According to r2SCAN (on a learned potential's structures, which DFT didn't relax again where its forces were small, with any size correction from that potential's own relaxations), PbTi2O5 (No. 59) has a migration barrier for interstitial Cu along the easiest path of 0.143 eV.

At the the study of a defect (r2SCAN+rVV10, against HSE06's band edges) level, Sc_Ti in Pb2Ti3O8 (No. 12) shows a defect's formation energy in mid-gap, under the growth that favours it of -0.23 eV and a defect's formation energy in mid-gap on its cheapest site, under the growth that favours it of -0.23 eV.